## MgCdZnHgS<sub>4</sub> (Pmm2)
AM05 results
theoretical bandgap energy: 1.1 eV

## Hg2Cd4S3Se3 (P3m1), -0.8% biaxial strain in the (0001) plane
evGW0@r2SCAN results
theoretical bandgap energy: 0.8 eV

## ordered Sr<sub>0.5</sub>Ca<sub>0.5</sub>P<sub>2</sub> (C2), P = 1 GPa
r2SCAN meta-GGA results
theoretical bandgap energy: 0.0 eV

## Ag2CuBi3 (P3m1)
r2SCAN meta-GGA results
theoretical bandgap energy: 0.0 eV